Calculated properties

the reaction cyclo[CCCCHCHCH]* → CCHCHCHCC* on Rh(100) | harmonic transition-state theory on rev-vdW-DF2 (remark: this method missed its lab check on barriers) | log10 of the forward rate constant in s⁻¹ (200 °C) 6.2 | log10 of the forward rate constant in s⁻¹ (300 °C) 7.4 | log10 of the forward rate constant in s⁻¹ (400 °C) 8.3 | log10 of the backward rate constant in s⁻¹ (300 °C) -6.1
the reaction Ir(C2H4)2(acac)* → Ir(CH3C(O)CC(CH3)O)(C2H4)2* + H* on Ir(211) precovered with 5.5 H per nm², 1.82 nm² cell, acac: acetylacetonate | harmonic transition-state theory on rev-vdW-DF2 (remark: this method missed its lab check on clean surfaces' barriers; may be too fast, as any rise to the separated fragments isn't counted) | log10 of the forward rate constant in s⁻¹ (200 °C) 3.8 | log10 of the forward rate constant in s⁻¹ (300 °C) 5.5 | log10 of the forward rate constant in s⁻¹ (400 °C) 6.8 | log10 of the reaction probability per collision from the gas (300 °C, if the layer doesn't block it) 0.0
the reaction Hf(NH2)Br4* → Hf(NH)Br4* + H* on Hf/N-terminated HfN(100) | harmonic transition-state theory on optB88-vdW//rev-vdW-DF2 (remark: the same calculation in rev-vdW-DF2 missed its lab check on barriers) | log10 of the forward rate constant in s⁻¹ (200 °C) -0.7 | log10 of the forward rate constant in s⁻¹ (300 °C) 1.7 | log10 of the forward rate constant in s⁻¹ (400 °C) 3.3 | log10 of the backward rate constant in s⁻¹ (300 °C, per site at unit coverages) -3.2
reaction SiH3CH3* → CH3* + SiH3* on Ni/Si-terminated NiSi(111) precovered with 1.9 (EtCp) per nm², slab cell with a surface area of 1.54 nm² | harmonic transition-state theory on r²SCAN+rVV10//rev-vdW-DF2 (remark: the same calculation in rev-vdW-DF2 missed its lab check on clean surfaces' barriers; only an estimate, as no saddle converged) | log10 of the forward rate constant in s⁻¹ (200 °C) 2.9 | log10 of the forward rate constant in s⁻¹ (300 °C) 4.4 | log10 of the forward rate constant in s⁻¹ (400 °C) 5.4 | log10 of the backward rate constant in s⁻¹ (300 °C, per site at unit coverages) -6.6 | log10 of the reaction probability per collision from the gas (300 °C, if the layer doesn't block it) -7.8
reaction of adsorbed MoBr4 with adsorbed B to give adsorbed MoBr3 and adsorbed BBr on Mo(110) pre-covered with 23.2 B atoms per nm², slab cell with a surface area of 1.12 nm² | harmonic transition-state theory on RPBE//rev-vdW-DF2 (remark: the path may rise further; only an estimate, as no saddle converged; may be too fast, as any rise to the separated fragments isn't counted) | log10 of the forward rate constant in s⁻¹ (200 °C, per site at unit coverages) 4.4 | log10 of the forward rate constant in s⁻¹ (300 °C, per site at unit coverages) 5.8 | log10 of the forward rate constant in s⁻¹ (400 °C, per site at unit coverages) 6.7
CHCCHCHC* → CCHCHCC* + H* step on a η2-CuAl(001) slab with Al/Cu termination, Miller indices referred to axes b < c < a | harmonic transition-state theory on optB88-vdW//rev-vdW-DF2 (remark: the same calculation in rev-vdW-DF2 missed its lab check on barriers) | log10 of the forward rate constant in s⁻¹ (200 °C) 1.8 | log10 of the forward rate constant in s⁻¹ (300 °C) 3.9 | log10 of the forward rate constant in s⁻¹ (400 °C) 5.3 | log10 of the backward rate constant in s⁻¹ (300 °C, per site at unit coverages) 5.3
reaction Ti(CH3)Cl3* → Ti(CH3)Cl2* + Cl* on Al-terminated γ-TiAl(110) precovered with 6.6 C2H5 per nm², slab cell with a surface area of 1.37 nm² | harmonic transition-state theory on rev-vdW-DF2 (remark: this method missed its lab check on clean surfaces' barriers; the surface itself rearranges; an adsorbed state may be short-lived; the barrier may be far too high, as the path may not begin at the reactant's lowest pose; the layer rearranges into a higher form than its reference, and a lower one may exist; may include a further rebuilding of the surface; the barrier may be far too high, as the top wasn't joined to the reactant; no saddle, as the path falls straight to the products; may be too fast, as any rise to the separated fragments isn't counted) | log10 of the forward rate constant in s⁻¹ (200 °C) -8.7 | log10 of the forward rate constant in s⁻¹ (300 °C) -5.6 | log10 of the forward rate constant in s⁻¹ (400 °C) -3.4
reaction TaH2Cp2* → TaHCp2* + H* on N-terminated ε-TaN(10-11) | harmonic transition-state theory on r²SCAN+rVV10//rev-vdW-DF2 (remark: the same calculation in rev-vdW-DF2 missed its lab check on barriers; an adsorbate's ring lies on the surface, and has nearly left its metal) | log10 of the forward rate constant in s⁻¹ (200 °C) 11.3 | log10 of the forward rate constant in s⁻¹ (300 °C) 11.6 | log10 of the forward rate constant in s⁻¹ (400 °C) 11.9 | log10 of the backward rate constant in s⁻¹ (300 °C, per site at unit coverages) 5.3
the reaction SiHCl3* → SiCl3* + H* on Si-terminated CoSi2(111) precovered with 0.7 iPr-dad per nm², 1.49 nm² cell, iPr-dad: 1,4-diisopropyl-1,4-diazabutadiene | harmonic transition-state theory on RPBE//rev-vdW-DF2 (remark: DFT didn't follow the whole path; may be too fast, as any rise to the separated fragments isn't counted; the reactant is unbound in this method, so this means little) | log10 of the forward rate constant in s⁻¹ (200 °C) 4.4 | log10 of the forward rate constant in s⁻¹ (300 °C) 5.7 | log10 of the forward rate constant in s⁻¹ (400 °C) 6.7
reaction CoCp2* → Co(cyclo[CCHCHCHCH])(Cp)* + H* on Co/Si-terminated CoSi(100) precovered with 14.1 Si per nm², slab cell with a surface area of 1.56 nm² | harmonic transition-state theory on optB88-vdW//rev-vdW-DF2 (remark: the same calculation in rev-vdW-DF2 missed its lab check on clean surfaces' barriers; may be too fast, as any rise to the separated fragments isn't counted) | log10 of the forward rate constant in s⁻¹ (200 °C) 7.5 | log10 of the forward rate constant in s⁻¹ (300 °C) 8.4 | log10 of the forward rate constant in s⁻¹ (400 °C) 9.0 | log10 of the reaction probability per collision from the gas (300 °C) -0.2
reaction Ru(cymene)(chd)* + O* → Ru(cyclo[CH2CHCHCHCHCH])(cymene)* + OH* on Ru(0001) precovered with 7.5 O per nm², 1.59 nm² cell, chd: 1,3-cyclohexadiene, cymene: p-cymene | harmonic transition-state theory on optB88-vdW//rev-vdW-DF2 (remark: the same calculation in rev-vdW-DF2 missed its lab check on clean surfaces' barriers; includes a transfer of charge that depends on the cell, and is probably overstated; may be too fast, as any rise to the separated fragments isn't counted) | log10 of the forward rate constant in s⁻¹ (200 °C, per site at unit coverages) 7.5 | log10 of the forward rate constant in s⁻¹ (300 °C, per site at unit coverages) 8.3 | log10 of the forward rate constant in s⁻¹ (400 °C, per site at unit coverages) 8.9
elementary step SiH3Cl* → SiH2Cl* + H* on RuSi(110) (CsCl structure, Ru/Si termination) precovered with 7.2 Cl nm⁻², slab cell with a surface area of 0.97 nm² | harmonic transition-state theory on rev-vdW-DF2 (remark: this method missed its lab check on clean surfaces' barriers; the layer rearranges into a higher form than its reference, and a lower one may exist; the surface itself rearranges) | log10 of the forward rate constant in s⁻¹ (200 °C) 9.9 | log10 of the forward rate constant in s⁻¹ (300 °C) 10.4 | log10 of the forward rate constant in s⁻¹ (400 °C) 10.8
reaction Cu(acac)2* → Cu(acac)* + acac* on Al-terminated θ-CuAl2(001) precovered with 1.1 acac per nm², 1.83 nm² cell, acac: acetylacetonate | harmonic transition-state theory on RPBE//rev-vdW-DF2 (remark: it may split as it lands; the saddle has no imaginary mode on a rigid slab; may be too fast, as any rise to the separated fragments isn't counted) | log10 of the forward rate constant in s⁻¹ (200 °C) 12.2 | log10 of the forward rate constant in s⁻¹ (300 °C) 12.2 | log10 of the forward rate constant in s⁻¹ (400 °C) 12.3
the reaction SiCl4* → SiCl3* + Cl* on Si-terminated C54-TiSi2(111) precovered with 5.9 I per nm², 1.36 nm² cell | harmonic transition-state theory on r²SCAN+rVV10//rev-vdW-DF2 (remark: the same calculation in rev-vdW-DF2 missed its lab check on clean surfaces' barriers; the layer has a lower arrangement that the search missed; the barrier may be too high, as the path starts above the reactants' lowest state; the layer rearranges into a higher form than its reference, and a lower one may exist; DFT didn't follow the whole path; may be too fast, as any rise to the separated fragments isn't counted) | log10 of the forward rate constant in s⁻¹ (200 °C) -10.3 | log10 of the forward rate constant in s⁻¹ (300 °C) -6.4 | log10 of the forward rate constant in s⁻¹ (400 °C) -3.6 | log10 of the reaction probability per collision from the gas (300 °C, if the layer doesn't block it) -19.3
the reaction BH3* + Cl* → BH2* + HCl* on W(110) | harmonic transition-state theory on r²SCAN+rVV10//rev-vdW-DF2 (remark: the same calculation in rev-vdW-DF2 missed its lab check on barriers) | log10 of the forward rate constant in s⁻¹ (200 °C, per site at unit coverages) -10.5 | log10 of the forward rate constant in s⁻¹ (300 °C, per site at unit coverages) -5.9 | log10 of the forward rate constant in s⁻¹ (400 °C, per site at unit coverages) -2.8 | log10 of the backward rate constant in s⁻¹ (300 °C, per site at unit coverages) 11.0
the reaction SiH2Cl2* → SiHCl2* + H* on Si-terminated TaSi2(10-12) precovered with 7.9 CH3O per nm², 1.53 nm² cell | harmonic transition-state theory on optB88-vdW//rev-vdW-DF2 (remark: the same calculation in rev-vdW-DF2 missed its lab check on clean surfaces' barriers; the surface itself rearranges; the layer rearranges into a lower form than its reference; an adsorbed state may be short-lived; it may split as it lands; the layer has a lower arrangement that the search missed; counts from the reactant's rearranged layer; the top may be too high, as its layer is in a higher form than the reactant's; the search may have missed a lower arrangement of the layer; may include a further rebuilding of the surface; the barrier may be too low, as DFT didn't follow the whole path) | log10 of the forward rate constant in s⁻¹ (200 °C) 4.0 | log10 of the forward rate constant in s⁻¹ (300 °C) 5.2 | log10 of the forward rate constant in s⁻¹ (400 °C) 6.1